Compound & Space group & Case & Theory & Result \\
\hline
Ge1 In2 O7 Si1 & Cm, monoclinic & (001) biaxial strain, ε = -1.5% & PBEsol & lattice constant a 6.501 Å; lattice constant b 8.639 Å; lattice constant c 4.908 Å; density 5.432 g/cm³; mean distance to the nearest neighbour 1.761 Å; shortest distance from In to its first shell of neighbours 2.081 Å \\
Al2 Se1 Te1 & P-6m2, hexagonal & shear strain of +1.5% between the [11-20] and [0001] directions & HSE06 & calculated smallest direct gap 2.033 eV \\